Simulation summary

NbSi2 thermal ALD with alternating NbCl5 and SiH3N(CH3)2 pulses, NbCl5 first, on Si-terminated NbSi2(10-12), doses: 10 Pa for 2 s then 100 Pa for 10 s, with 5 s purges; a mean-field microkinetic model on optB88-vdW//rev-vdW-DF2 (worse than guessing on published processes) (remark: this model missed its lab check; some by-products' volatility is assumed; saturation is unsure, as dense layers rebuild the surface; no growth of NbSi2, with solid C favoured; that may be false, as this functional puts deposition too far uphill); net Nb growth per cycle (200 °C): 0.00 atoms/nm²; net Si growth per cycle (200 °C): 0.00 atoms/nm²